DFT results

* MgHfNiZn (F4̄3m): r²SCAN calculated energy band gap 0.0 eV
* KHg2-type SrAl₂: HSE06 calculated energy band gap 0.0 eV
* Cd₅S₂SeTe₂ (I4̄m2): DSH calculated energy band gap 1.6 eV
* In2AlGaAs2Sb2 (Pm), +3% biaxial strain in the (001) plane: HSE06 calculated energy band gap 0.2 eV